| crystal | symmetry | system | method | result |
|---|---|---|---|---|
| Pb2CdSnTe4 | Cmme | - | AM05 | D(E) averaged from about 0.4 eV below to about 0.4 eV above EF 0.117 states/eV per atom |
| Si3C2Sn | P3m1, #156 | biaxial ε∥ = +0.75%, (0001) plane | r2SCAN | D(E) averaged from about 0.4 eV below to about 0.4 eV above EF 0.100 states/eV per atom; E_strain 1.602 meV atom⁻¹; average in-plane stress (tensile positive) 2.157 GPa |
| HfW2 | P63/mmc | - | BEEF-vdW | D(E) averaged from about 0.4 eV below to about 0.4 eV above EF 0.537 states/eV per atom |
| WMo2TaO8 | P2/m, #10 | - | OFR2 | D(E) averaged from about 0.4 eV below to about 0.4 eV above EF 0.434 states/eV per atom |